Calculations on Hf(NEt2)4 adsorbed on amorphous SiO2 with 4.1 F per nm² (coverage 0.69 per nm², intact) with HSE06-D3//r²SCAN+rVV10 (remark: not checked against measurements; one small patch, and a learned potential made the glass; the surface is metastable, as it has a lower form) yield an adsorption energy, negative when adsorption is favourable of -1.35 eV.

Calculations on an O atom (neighbours In at 2.16 Å (which has 6 O), In at 2.18 Å (6 O), In at 2.19 Å (6 O); 3.76 Å from the defect) at an O vacancy (charge 0; the missing O was bonded to 2 Ga and 1 Zn; nearest metals Zn at 1.4 Å, Ga at 1.6 Å, Ga at 2.6 Å, Ga at 3.2 Å and Zn at 3.5 Å) in a-InGaZnO4 obtained at a quenching rate of 3 K ps⁻¹ with HSE06 on r²SCAN geometries (remark: such values missed their lab check; a learned potential made the glass; the sign means little, as η is near 1) yield a ¹⁷O C_Q of 3.71 MHz and a η_Q of 0.89.